La3Mg7Rh4 in C2/m was studied in r2SCAN, where its average atomic basin volume of lanthanum from Bader analysis equals 24.2 Å3, its average atomic basin volume of magnesium from Bader analysis equals 9.0 Å3 and its average atomic basin volume of rhodium from Bader analysis equals 42.0 Å3. ScPdIn2 in Cmcm was studied in r2SCAN, where its B_0 equals 97 GPa. Within r2SCAN, Zr3PdCu2Al3 in P-62m is found to have a n(Al 3p) per atom summed over filled states of 2.5 and a band center ε_3p − E_F of occupied Al states of -2.79 eV. Within r2SCAN, Hf6RhGa2 in P-62m is found to have an imaginary part of the interband dielectric function at 0.5 eV of 55, an imaginary part of the interband dielectric function at 0.75 eV of 35, an imaginary part of the interband dielectric function at 1 eV of 25, an imaginary part of the interband dielectric function at 1.25 eV of 22, an imaginary part of the interband dielectric function at 1.5 eV of 18 and an imaginary part of the interband dielectric function at 2 eV of 18.